Simulation summary

We ran DFT-HSE06 on Cd_{Zn} (site 1 of 4) in Ir₂AgZn₉ [P4/mmm, No. 123] (1/36 substitution) (remark: doubtful: it includes the strain energy of another functional's geometry) and found that its energy of substitution is 0.16 eV.

When As_{N} in Ba₄N₂FBr [R3̄m, No. 166] (1/8 substitution) is calculated with DFT-r2SCAN, the energy of substitution is -0.47 eV.

We ran DFT-PBEsol on Pb substituting for Sn in Ba3TiSn2O9 [P-3m1] (1 in 4) and found that its energy of substitution is 2.74 eV.

When Si_{Ga} (site 1 of 4) in In₄Ga₄PSb₇ [Pm, No. 6] (1/8 substitution) is calculated with DFT-PBEsol (remark: doubtful), the energy of substitution is 1.12 eV.

We ran DFT-r2SCAN on Ag_{Pt} in Ba₂PtZn₃Ga₄ [P4̄m2, No. 115] (1/4 substitution) and found that its energy of substitution is 1.28 eV.

When Ni substituting for W in D019 WIr3 [P63/mmc] (1 in 6) is calculated with DFT-HSE06, the energy of substitution is 0.84 eV.

We ran DFT-r2SCAN on Zn_{Si} (5-fold site) in MgLa₂Cu₄Si₃ [C222, No. 21] (1/9 substitution) and found that its energy of substitution is 1.01 eV.

When Gd_{La} (18-fold site) in LaCo₄B [P6/mmm, No. 191] (1/6 substitution) is calculated with PET-OMat-S (machine-learned potential), the energy of substitution is -0.55 eV.

We ran r2SCAN+rVV10 on Pd_{In} in roquesite (copper indium disulfide) (1/8 substitution) (remark: doubtful: it includes the strain energy of another functional's geometry) and found that its energy of substitution is 1.83 eV.

When Sb_{Se} in KNa₄CuO₂Se [P4/mmm, No. 123] (1/4 substitution) is calculated with MACE-MPA-0 (machine-learned potential), the energy of substitution is 2.29 eV.

We ran r2SCAN+rVV10 on Pt_{Mn} in B2 NiMn (1/16 substitution) and found that its energy of substitution is 0.12 eV.

We ran DFT-r2SCAN on Te_{Nb} in M-yttrium orthoniobate (1/8 substitution) and found that its energy of substitution is 7.79 eV.

When Sn_{Co} in fluorite-type cobalt disilicide [Fm3̄m, No. 225] (1/8 substitution) is calculated with DFT (LDA) (remark: doubtful: it includes the strain energy of another functional's geometry), the energy of substitution is 4.37 eV.

When Se substituting for O (site 1 of 3) in thortveitite-type Ca2As2O7 [C2/m] (1 in 21) is calculated with SevenNet-l3i5 (machine-learned potential) (remark: doubtful: the cell's symmetry or starting geometry may have kept it from a lower structure), the energy of substitution is 3.04 eV.

We ran r2SCAN+rVV10 on Ni_{Ag} in RbAgHgSe₂ [C2/m, No. 12] (1/6 substitution) and found that its energy of substitution is 0.52 eV.

We ran DFT-r2SCAN on Pt_{Au} in La₂AuIn₈ [P4/mmm, No. 123] (1/4 substitution) and found that its energy of substitution is -1.11 eV.

When Sc_{Pb} in alpha-plumbic oxide [Pbcn, No. 60] (1/8 substitution) is calculated with DFT (LDA) (remark: doubtful: it includes the strain energy of another functional's geometry), the energy of substitution is -5.19 eV.

When Zr substituting for Sc (5-fold site) in Sc8Ru2Al [Cm] (1 in 24) is calculated with PET-OMat-S (machine-learned potential), the energy of substitution is 0.40 eV.

We ran DFT-r2SCAN on I_{Se} (3-fold site) in GeSb₂SeTe₃ [Pm, No. 6] (1/4 substitution) (remark: doubtful: it includes the strain energy of another functional's geometry) and found that its energy of substitution is 0.21 eV.

When Rh_{Co} in ThCoSb [F4̄3m, No. 216] (1/8 substitution) is calculated with r2SCAN+rVV10, the energy of substitution is -1.29 eV.

When Pb substituting for K in K2AuMnBr6 [P-1] (1 in 6) is calculated with DFT-PBEsol, the energy of substitution is 1.93 eV.

When In_{Zn} (site 1 of 2) in ordered Mg₀.₂Zn₀.₈ [C2/m, No. 12] (1/24 substitution) is calculated with DFT-HSE06 (remark: doubtful), the energy of substitution is 0.07 eV.

When Pb_{Pt} (11-fold site) in Pt₂Ge [P31m, No. 157] (1/18 substitution) is calculated with PET-MAD-S 1.6 (machine-learned potential), the energy of substitution is 0.81 eV.

When Ag_{Pd} in Rh₇Pd [Fm3̄m, No. 225] (1/4 substitution) is calculated with DFT-r2SCAN, the energy of substitution is 0.86 eV.

We ran HSE06+D3(BJ) on P_{Se} (next to 2 Hf and 1 Ti) in Hf₃TiS₅Se₃ [Cm, No. 8] (1/9 substitution) (remark: doubtful: it includes the strain energy of another functional's geometry) and found that its energy of substitution is 2.54 eV.

We ran DFT-PBEsol on Lu_{Nb} in cubic Laves phase NbCo₂ (1/8 substitution) and found that its energy of substitution is 0.05 eV.

We ran DFT-r2SCAN on Fe substituting for Li (3-fold site) in Li2O [Pnma] (1 in 16) and found that its energy of substitution is 4.35 eV.

When Sc_{Nb} in L12 NbIr₃ (1/8 substitution) is calculated with DFT-PBEsol, the energy of substitution is -0.44 eV.

We ran r2SCAN+D4 on P_{Sb} in Lu₃Au₃Sb₄ [I4̄3d, No. 220] (1/16 substitution) and found that its energy of substitution is 0.23 eV.

When Cr_{Ga} (site 1 of 2) in ε-gallium monoselenide (1/16 substitution) is calculated with vdW-DF (remark: doubtful: it includes the strain energy of another functional's geometry), the energy of substitution is 1.41 eV.

We ran DFT-PBEsol on Sc_{Mg} in MgMoF₅ [C2/c, No. 15] (1/4 substitution) (remark: not the ground state) and found that its energy of substitution is -0.56 eV.

We ran DFT-PBEsol on Hg_{Al} in L12 titanium trialuminide [Pm3̄m, No. 221] (1/24 substitution) and found that its energy of substitution is 0.28 eV.